PBE run on MgSc₆HfO₁₂ [C2, monoclinic], -0.5% biaxial strain in the (001) plane finished: distance from magnesium to the furthest atom in its first coordination sphere = 2.368 angstrom, strain along the (001) plane normal = 0.686 %
PBE run on MgZn₂O₃ [Cm, monoclinic], +1.6% uniaxial strain along [100] finished: distance from magnesium to the furthest atom in its first coordination sphere = 2.002 angstrom, mean lateral strain ε_lat = -0.529 %